DFT results

Compound & Symmetry & System & Theory & Density of states within about 0.2 eV of the Fermi level [states/eV per atom] & Energy relative to the unstrained cell [meV/atom] & Mean in-plane stress, positive in tension [GPa] \\
\hline
tetragonal Ti-Ru-Co-Ni compound Ti$_{4}$RuCo$_{4}$Ni & P4/mmm, tetragonal & biaxially strained by -0.75% in the (001) plane & GGA-PBEsol & 0.987 & 2.140 & -3.095 \\